Calculated properties

crystal	theory	remark	result
a single Cr adatom on monolayer 1T-HfS2	r²SCAN+rVV10	this method missed its lab check on barriers; may depend on the cell and k-mesh	Ed (hopping, easiest direction) 0.554 eV
Ir_1 on Ag(100)	DFT-PBEsol	the same calculation in r2SCAN+rVV10 missed its lab check on barriers; functionals disagree on its spin	Ed (hopping, easiest direction) 1.338 eV; exchange diffusion barrier with a surface atom 0.425 eV
isolated Al adatom on Cu(110) under 1.5% biaxial tensile strain	DFT-PBEsol	not checked against measurements	Ed (hopping, easiest direction) 0.203 eV; activation energy for surface diffusion by hopping, second-lowest-barrier direction 1.139 eV; exchange diffusion barrier with a surface atom 0.222 eV
isolated W adatom on 2 ML of pseudomorphic Rh on Ru(0001)	r²SCAN+rVV10	not checked against measurements; the slab's magnetism may be an artefact; the added element's arrangement is assumed	Ed (hopping, easiest direction) 0.502 eV